HSE06-D3(BJ)//r2SCAN+rVV10 run on chlorinated (-111) facet of m-HfO2 carrying 9.2 Cl per square nanometre, reaction Hf* + 4 Cl* + SMe2(g) → Hf vacancy + HfCl4(SMe2)(g) at a top Hf atom (originally bonded to 4 O and 3 Cl), 1.31 nm² slab cell (remark: not checked against measurements; includes the strain of a crowded layer; may include a rearrangement of the surface) finished: ΔE_overall per atom removed = 1.04 eV
ωB97M-V//r2SCAN+rVV10 run on AgCl(100) surface, reaction Ag* + Cl* + DME(g) → Ag vacancy + AgCl(DME)(g) (DME = 1,2-dimethoxyethane) at a top Ag atom (originally bonded to 4 Cl), 1.81 nm² slab cell (remark: not checked against measurements; the whole slab distorted, so it may not be the real surface) finished: ΔE_overall per atom removed = 2.06 eV
RPBE//r2SCAN+rVV10 run on β-ZrF4(100) with one added ZrF4 unit, reaction Zr* + 4 F* + 4 CH3OH(g) → Zr(OCH3)4(g) + 4 HF(g) at the added Zr atom (originally bonded to 6 F), 1.54 nm² cell (remark: r2SCAN+rVV10 missed its lab check on which materials etch) finished: ΔE_overall per atom removed = 1.92 eV
RPBE//r2SCAN+rVV10 run on bulk solid CuCl2 [C2/m], etch reaction CuCl2(s) + 2 NH3(g) → Cu(NH2)2(g) + 2 HCl(g) (remark: only r2SCAN+rVV10 has a lab check's verdict) finished: ΔE_overall per atom removed = 1.95 eV
r2SCAN+rVV10 run on bulk solid ZnF2 [P42/mnm], etch reaction ZnF2(s) + THF(g) → ZnF2(THF)(g) finished: ΔE_overall per atom removed = 1.95 eV
RPBE//r2SCAN+rVV10 run on CaF2(111) surface, reaction Ca* + 2 F* + 2 HNMe2(g) → Ca vacancy + Ca(NMe2)2(g) + 2 HF(g) at a top Ca atom (originally bonded to 7 F), 1.52 nm² slab cell (remark: r2SCAN+rVV10 missed its lab check on which materials etch) finished: ΔE_overall per atom removed = 8.11 eV
RPBE//r2SCAN+rVV10 run on NiCl2(10-14) with one added NiCl2 unit, reaction Ni* + 2 Cl* + HI(g) → NiClI(g) + HCl(g) at the added Ni atom (originally bonded to 4 Cl), 1.44 nm² cell (remark: r2SCAN+rVV10 missed its lab check on which materials etch; its electronic state is in doubt) finished: ΔE_overall per atom removed = -0.06 eV
ωB97M-V//r2SCAN+rVV10 run on bulk solid SrF2 [Fm-3m], etch reaction SrF2(s) + HNMe2(g) → SrF(NMe2)(g) + HF(g) (remark: only r2SCAN+rVV10 has a lab check's verdict) finished: ΔE_overall per atom removed = 6.34 eV
ωB97M-V//r2SCAN+rVV10 run on bulk solid HfF4 [C2/c], etch reaction HfF4(s) + en(g) → HfF4(en)(g) (en = ethylenediamine) (remark: only r2SCAN+rVV10 has a lab check's verdict) finished: ΔE_overall per atom removed = 0.74 eV
HSE06-D3(BJ)//r2SCAN+rVV10 run on YF3(010) with one added YF3 unit, reaction Y* + 3 F* + HCl(g) → YF2Cl(g) + HF(g) at the added Y atom (originally bonded to 6 F), 1.66 nm² slab cell (remark: r2SCAN+rVV10 missed its lab check on which materials etch) finished: ΔE_overall per atom removed = 3.27 eV
RPBE//r2SCAN+rVV10 run on fluorinated α-Al2O3(0001), with 15.3 F per nm², reaction Al* + 3 F* + 3 CH3SH(g) → Al vacancy + Al(SCH3)3(g) + 3 HF(g) at a top Al atom (originally bonded to 3 O and 3 F), 1.37 nm² cell (remark: r2SCAN+rVV10 missed its lab check on which materials etch) finished: ΔE_overall per atom removed = 4.67 eV
HSE06-D3(BJ)//r2SCAN+rVV10 run on δ-ZnCl2(100), reaction Zn* + 2 Cl* + Htfac(g) → Zn vacancy + ZnCl(tfac)(g) + HCl(g) (tfac = trifluoroacetylacetonate) at a top Zn atom (originally bonded to 4 Cl), 1.82 nm² cell (remark: r2SCAN+rVV10 missed its lab check on which materials etch) finished: ΔE_overall per atom removed = 2.80 eV
RPBE//r2SCAN+rVV10 run on amorphous form of GaF3, reaction Ga* + 3 F* + 2 HCOOH(g) → Ga vacancy + GaF(HCOO)2(g) + 2 HF(g) at a top Ga atom (originally bonded to 5 F), 1.39 nm² slab cell (remark: r2SCAN+rVV10 missed its lab check on which materials etch; one site of one small amorphous model) finished: ΔE_overall per atom removed = 1.47 eV
ωB97M-V//r2SCAN+rVV10 run on BaF2(111) surface, reaction Ba* + 2 F* + NH3(g) → Ba vacancy + BaF2(NH3)(g) at a top Ba atom (originally bonded to 7 F), 1.48 nm² slab cell (remark: not checked against measurements) finished: ΔE_overall per atom removed = 5.49 eV
RPBE//r2SCAN+rVV10 run on β-ZrF4(-111) surface, reaction Zr* + 4 F* + 3 HI(g) → Zr vacancy + ZrFI3(g) + 3 HF(g) at a top Zr atom (originally bonded to 6 F), 1.80 nm² slab cell (remark: r2SCAN+rVV10 missed its lab check on which materials etch) finished: ΔE_overall per atom removed = 1.59 eV
rev-vdW-DF2//r2SCAN+rVV10 run on bulk solid La2O3 [P-3m1], etch reaction 1/2 La2O3(s) + 3 HCl(g) + 2 CO(g) → LaCl3(CO)2(g) + 1.5 H2O(g) (remark: only r2SCAN+rVV10 has a lab check's verdict; the last uptake includes an O atom's return to its site) finished: ΔE_overall per atom removed = -0.37 eV
r2SCAN+rVV10 run on fluorinated monoclinic ZrO2(-111) surface at a F coverage of 18.0 nm⁻², reaction Zr* + 4 F* + NH3(g) → Zr vacancy + ZrF4(NH3)(g) at a top Zr atom (originally bonded to 6 F; already out on the surface, 6.4 Å from its lattice site), rebuilt surface structure, A_cell = 1.33 nm² (remark: not checked against measurements; the surface has many rebuilt forms, and lower ones may exist; the surface is metastable, as it has a lower form) finished: ΔE_overall per atom removed = 1.47 eV
HSE06-D3(BJ)//r2SCAN+rVV10 run on fluorine-terminated rutile SnO2(110) at 9.3 F nm⁻², reaction Sn* + 4 F* + CF3COOH(g) → Sn vacancy + SnF3(CF3COO)(g) + HF(g) at a top Sn atom (originally bonded to 5 O and 1 F), 1.29 nm² slab cell (remark: r2SCAN+rVV10 missed its lab check on which materials etch; sensitive to the slab's thickness) finished: ΔE_overall per atom removed = 5.72 eV
rev-vdW-DF2//r2SCAN+rVV10 run on ScF3(100) at its sixfold site, reaction Sc* + 3 F* + 3 HNMe2(g) → Sc vacancy + Sc(NMe2)3(g) + 3 HF(g) at a top Sc atom (originally bonded to 6 F), 1.62 nm² cell (remark: r2SCAN+rVV10 missed its lab check on which materials etch; includes a rearrangement of the surface; the vacancy's form may be peculiar to r2SCAN+rVV10) finished: ΔE_overall per atom removed = 8.29 eV
RPBE//r2SCAN+rVV10 run on InF3(01-12) surface, reaction In* + 3 F* + 2 THF(g) → In vacancy + InF3(THF)2(g) at a top In atom (originally bonded to 6 F), 1.17 nm² slab cell (remark: not checked against measurements) finished: ΔE_overall per atom removed = 2.10 eV
r2SCAN+rVV10 run on bulk solid NiO [Fm-3m], etch reaction NiO(s) + 2 HCl(g) + CO(g) → NiCl2(CO)(g) + H2O(g) (remark: another spin state is close in energy) finished: ΔE_overall per atom removed = 0.22 eV
ωB97M-V//r2SCAN+rVV10 run on bulk solid SnF4 [I4/mmm], etch reaction SnF4(s) + DME(g) → SnF4(DME)(g) (DME = 1,2-dimethoxyethane) (remark: only r2SCAN+rVV10 has a lab check's verdict) finished: ΔE_overall per atom removed = 0.36 eV
RPBE//r2SCAN+rVV10 run on bulk solid CuO [P21/c], etch reaction CuO(s) + 2 HCl(g) + TMEDA(g) → CuCl2(TMEDA)(g) + H2O(g) (TMEDA = tetramethylethylenediamine) (remark: only r2SCAN+rVV10 has a lab check's verdict; r2SCAN+rVV10 distorts this crystal's cell) finished: ΔE_overall per atom removed = -1.44 eV
RPBE//r2SCAN+rVV10 run on bulk LaF3 [P-3c1], etch reaction LaF3(s) + 2 Htfac(g) → LaF(tfac)2(g) + 2 HF(g) (tfac = trifluoroacetylacetonate) (remark: only r2SCAN+rVV10 has a lab check's verdict) finished: ΔE_overall per atom removed = 2.08 eV
RPBE//r2SCAN+rVV10 run on amorphous HfOF2, reaction Hf* + 4 F* + 4 HBr(g) → Hf vacancy + HfBr4(g) + 4 HF(g) at a top Hf atom (originally bonded to 6 F), 1.39 nm² cell (remark: r2SCAN+rVV10 missed its lab check on which materials etch; one site of one small amorphous model) finished: ΔE_overall per atom removed = 1.70 eV
ωB97M-V//r2SCAN+rVV10 run on CdF2(111) surface, reaction Cd* + 2 F* + SiBr4(g) → Cd vacancy + CdFBr(g) + SiFBr3(g) at a top Cd atom (originally bonded to 7 F), 1.50 nm² slab cell (remark: r2SCAN+rVV10 missed its lab check on which materials etch) finished: ΔE_overall per atom removed = 3.05 eV
rev-vdW-DF2//r2SCAN+rVV10 run on bulk solid CuBr [F-43m], etch reaction CuBr(s) + HCl(g) → CuCl(g) + HBr(g) (remark: only r2SCAN+rVV10 has a lab check's verdict) finished: ΔE_overall per atom removed = 2.42 eV
RPBE//r2SCAN+rVV10 run on NiF2(110) surface, reaction Ni* + 2 F* + Si(CH3)3(OCH3)(g) → Ni vacancy + NiF(OCH3)(g) + SiF(CH3)3(g) at a top Ni atom (originally bonded to 5 F), 1.20 nm² slab cell (remark: r2SCAN+rVV10 missed its lab check on which materials etch) finished: ΔE_overall per atom removed = 2.03 eV
RPBE//r2SCAN+rVV10 run on α-AlF3(01-12) at its sixfold site, reaction Al* + 3 F* + 3 NH3(g) → Al vacancy + Al(NH2)3(g) + 3 HF(g) at a top Al atom (originally bonded to 6 F), 1.92 nm² cell (remark: r2SCAN+rVV10 missed its lab check on which materials etch) finished: ΔE_overall per atom removed = 6.33 eV
r2SCAN+rVV10 run on bulk solid CuCl [F-43m], etch reaction CuCl(s) + iPrOH(g) → Cu(OiPr)(g) + HCl(g) finished: ΔE_overall per atom removed = 3.91 eV
r2SCAN+rVV10 run on bulk solid MgF2 [P42/mnm], etch reaction MgF2(s) + 2 H2O(g) → Mg(OH)2(g) + 2 HF(g) finished: ΔE_overall per atom removed = 5.72 eV
rev-vdW-DF2//r2SCAN+rVV10 run on bulk Cu2O [Pn-3m], etch reaction 1/2 Cu2O(s) + HCl(g) + PMe3(g) → CuCl(PMe3)(g) + 0.5 H2O(g) (remark: only r2SCAN+rVV10 has a lab check's verdict) finished: ΔE_overall per atom removed = -0.82 eV